Simulation summary

formula, case, functional, remark, result
amorphous Ga2O3, "O atom (bonded to 3 Ga; 3.12 Å from the defect) at interstitial H (charge -1; as H on metal; nearest metals Ga at 1.5 Å, Ga at 2.5 Å, Ga at 2.8 Å, Ga at 3.0 Å and Ga at 3.2 Å)", r²SCAN, "not checked against measurements; a learned potential made the glass; usually not the lowest form at this charge; includes a lasting rearrangement of the glass; without the cell's charged background, about 0.2 eV higher per unit of positive charge; with the core hole its sign may differ", initial-state O 1s binding-energy shift (relative to its element's mean in the defect-free film) -0.10 eV; initial-state O 1s binding-energy shift (relative to the same atom without the defect) 0.03 eV
melt-quenched amorphous InGaZnO4 (quench rate 270 K/ps), "Zn atom (neighbours O at 1.91 and 1.94 Å; H at 1.55 Å; nearest metal Zn at 2.95 Å; 1.55 Å from the defect) at an O vacancy with one H 2.1 Å away (charge -1; as H on metal; the missing O was bonded to 1 Ga and 3 Zn; the metals nearest to the vacant site are Ga at 1.7 Å, Zn at 1.8 Å, Zn at 2.0 Å, Zn at 2.6 Å and Zn at 2.7 Å)", HSE06 on r2SCAN geometries, "such values missed their lab check; a learned potential made the glass; it may ionize in a larger cell; metals trap two of the electrons, and in HSE06 such forms are almost never as stable as charge +1; includes a lasting rearrangement of the glass", quadrupole coupling C_Q of ⁶⁷Zn 54.3 MHz; field-gradient asymmetry η 0.46
amorphous MgSiO3, "one H2O molecule, at one cell's bottleneck, in a ring of 2 Mg, 5 Si and 7 O atoms, centred 1.75 Å from the nearest atom of the undisturbed glass, closest contact H to O 1.85 Å, at the transition state", r2SCAN+rVV10, "a learned potential made the glass; for the intact gas, which may also react with the glass; one of the path's saddles is unconfirmed, so the barrier may be too low; a lower path may be missing", Bader charge of the molecule -0.05 e; longest bond length in the molecule 0.981 Å; largest displacement of an atom of the glass 0.67 Å; strain energy of the glass 1.59 eV
"Cl transfer from adsorbed CpZrCl3 to adsorbed AlI3, giving CpZrCl2* + AlClI3*, on Al-terminated D0₂₃ ZrAl3(110)", -, RPBE//rev-vdW-DF2, this method puts whole depositions too far uphill, reaction energy (each species adsorbed separately) 0.28 eV
α-quartz SiO2(0001) with 9.7 F per nm², "etch step (*O)2SiF2 + Cl(g) → (*O)SiClF2 + *O• (Cl• breaking the Si-O back bond, from the Si side), 1.44 nm² cell", HSE06-D3(BJ)//r2SCAN+rVV10 with a ωB97M-V cluster correction, r2SCAN+rVV10 missed its lab check on barriers; semilocal DFT tends to lower or remove radicals' barriers, activation barrier (from the adsorbed state) 1.76 eV; reverse barrier 0.36 eV; overall barrier (largest rise from any state to a later one) 1.76 eV
clean amorphous Al2O3, "C atom (bonded to 2 O and C) of intact adsorbed acetic acid, adsorbed at an areal density of 0.90/nm²", PBEsol ΔSCF on r2SCAN+rVV10 geometries, "not checked against measurements; one small patch, and a learned potential made the glass; at best metastable, as a reacted form is lower; less sure, as electrons probably drifted into a level that the hole pulls down", core-level C 1s binding-energy shift (relative to C bonded to 2 O and C in gaseous AcOH) 0.42 eV
reaction Ir(acac)(CO)2* → Ir(acac)(CO)* + CO* on Ir(211) precovered with 7.7 CO per nm², "1.82 nm² cell, acac: acetylacetonate", RPBE//rev-vdW-DF2, -, "energy of the transition state relative to the gas-phase reactant 2.07 eV; energy of the transition state less that on the clean surface, both relative to the gas 4.06 eV"
CH2OH adsorbed on a (111) rhodium surface already carrying 1.3 acetylacetonate groups per square nanometer, "1.57 nm² cell, acac: acetylacetonate", r2SCAN+rVV10//rev-vdW-DF2, the same calculation in rev-vdW-DF2 missed its lab check on clean surfaces; the slab's lower magnetic state isn't used; the clean surface's cell may differ in width, change in adsorption energy from the clean surface (positive if weaker) -0.03 eV
prereaction complex for gas-phase formation of TaBr3F2 and HBr from TaBr4F and HF by protonolysis, singlet spin state, PW6B95-D3(BJ)//ωB97X-D3(BJ), not checked against measurements, enthalpy at 298 K relative to the separated reactants -25.3 kJ/mol
"antipolar o-HfO2 (011) film (Pbca, freestanding, 8 cation layers thick)", "Miller indices referred to a 10.0 × 5.2 × 5.0 Å cell, 6 H2O adsorbed per 72 Å² surface cell on each side", r2SCAN+rVV10, not checked against measurements, "spacing between cation layers 1 and 2 (counted from the surface, mean of both faces) 1.740 Å; spacing between cation layers 2 and 3 (counted from the surface, mean of both faces) 1.840 Å; spacing between cation layers 3 and 4 (counted from the surface, mean of both faces) 1.800 Å; spacing between cation layers 4 and 5 (counted from the surface, mean of both faces) 1.824 Å"
antiparallel bilayer of GaSe-type AlS on PtS2 in AbC CbbC stacking, "stacking sequence read from the bottom up, capital letters denote anions, lattice-matched by strain", LDA, not checked against measurements, energy relative to AbC AccA stacking 68.85 meV per unit cell; interlayer spacing between the facing atomic planes 3.677 Å; electrostatic potential step (vacuum above minus below) 73.8 mV
amorphous Ga-Zn oxide (Ga:Zn = 5:1), "O atom (bonded to 3 Ga; 3.65 Å from the defect) at an O vacancy holding two H (charge +2; as one H on metal and a hydroxyl; the missing O was bonded to 3 Ga; nearest metals Ga at 1.9 Å, Ga at 2.0 Å, Ga at 2.1 Å, Zn at 3.0 Å and Ga at 3.1 Å)", HSE06 on r2SCAN geometries, such values missed their lab check; a learned potential made the glass, quadrupole coupling C_Q of ¹⁷O 5.70 MHz